Computed values

Q: What does HSE06 give for a sheet of Ge2IBr3?
A: The computed band-gap energy is 2.85 eV.